Calculated properties

a single Na impurity atom in a bond-switched amorphous SiO2 network at ordinary density (in charge state +1, mean value across supercells) was studied in PBEsol on r2SCAN geometries (remark: not checked against measurements; the glass is a bond-switching model), where its activation barrier for moving 10 Å from the ground-state site equals 0.41 eV. Sn migration by the interstitial mechanism in wurtzite AlN (P63mc) (path: the lowest for long-range travel within one plane, charge 0) was studied in hybrid DFT (HSE06) (remark: depends on the cell's size; a rival form or path lies close; not checked against measurements), where its activation volume for migration (positive when the barrier increases with pressure) equals 0.7 Å3, its ∂Em/∂ε_biax in the (001) plane, tensile strain positive equals 233 meV/%, its lower limit over orientations of the slope of hopping barrier versus tensile strain, uniaxial loading along [100] equals 54 meV/% and its maximum strain derivative of the migration barrier over orientations, uniaxial stress along [100] (tensile strain positive) equals 97 meV/%. Within DFT (r2SCAN), Heusler InCu2Lu (remark: not checked against measurements) is found to have a total Fermi surface area, summed over both spins of 22.3 Å⁻², a vF (Fermi-surface average) of 7.91 ×10⁵ m/s and an electronic density of states at the Fermi energy, N(EF) of 0.337 states/(eV atom). Within r2SCAN+rVV10, a surface Si atom (bonded to 3 Co, and to Cl and Mo of the adsorbate; 0.3 Å above the adsorbate-free surface's top heavy atom) beside reacted MoCl5 (split into Cl3Mo (on Co and Si), Cl (on Co and Si) and Cl (on Si)) on Si-terminated bare CoSi2(111) surface (outermost trilayer Si-Co-Si) (adsorbate coverage of 0.91 per nm²) (remark: other products may be lower) is found to have a d_min(Si–Co) of 2.19 Å, a distance from Si to its farthest bonded Co neighbor of 2.42 Å, a r(Si_surf–Cl_ads) of 2.25 Å and a r(Si_surf–Mo_ads) of 2.46 Å. The reaction NH3(g) + C2H5* → NH2* + C2H6(g) (exchange with a surface group; the molecule's H atom bonds to the surface group's C atom, and the rest of the molecule stays on the surface) at a surface Ga atom on otherwise H-terminated GaN(0001) (H adatoms at 0.75 per surface atom, one of them on an adjacent Ga, 1.05 nm² cell) was studied in r2SCAN+rVV10, where its ΔZPE‡ (transition state minus adsorbed state) equals -0.15 eV, its ΔZPE of the transition state relative to the separated reactants equals -0.01 eV, its zero-point energy correction to the adsorption energy before reaction equals 0.13 eV and its change in the reaction energy on including ZPE, for separated reactants going to separated products equals 0.07 eV. The reaction Si-N + HF → Si-F + H-N of one molecule with one Si-N bond in SiBCN (amorphous, 8 at% H, model formula Si28B24N54C8H10) (one typical site: 1.74 Å bond, attacked Si with 4 N neighbors, leaving N with 1 B and 2 Si neighbors, angles to the bond 116° and 121°) was studied in rev-vdW-DF2 on r2SCAN+rVV10 geometries (remark: barely checked against measurements; the glass is a bond-switching model; other bonds change too; this glass's gap and easiest reactions may be those of defects; probably about 0.2 eV too low, to judge by coupled cluster on molecules; the attacked bond doesn't fully break), where its reaction barrier measured from the free molecule and the empty glass equals 0.78 eV and its ΔE‡ relative to the molecule's lowest minimum beside the bond equals 0.62 eV. An In atom (bonded to 5 O; 3.06 Å from the defect) at an O vacancy (charge 0; the missing O was bonded to 1 In and 2 Ga; nearest metals In at 1.6 Å, Ga at 1.7 Å, Ga at 2.9 Å, In at 3.1 Å and Zn at 3.4 Å) in amorphous In-Ga-Zn-O (In:Ga:Zn = 1:2:1) was studied in LAK on r2SCAN geometries (remark: such values missed their lab check, which had only other elements; a learned potential made the glass; includes a lasting rearrangement of the glass), where its C_Q (e²qQ/h) of ¹¹⁵In equals 199 MHz. B migration along the fcc Rh Σ11 (113)[1-10] symmetric tilt GB was studied in DFT (r2SCAN) (remark: this method missed its lab check), where its energy difference between substitutional B and the most stable state of B there equals 1.59 eV and its interstitial B energy relative to the most stable B site there equals 0.00 eV.